Calculated properties

- PtTe in P4_2/mmc, tetragonal: SCAN heat of formation -0.4 eV per atom
- MoTaTe4 in P-6m2, hexagonal: optB88-vdW heat of formation -0.3 eV per atom
- AsB4P2Sb in R3m, rhombohedral: DFT-PBE heat of formation 0.0 eV per atom
- SiGe2N4 in P21/m: PET-OMAD-S (machine-learned potential) heat of formation -0.5 eV per atom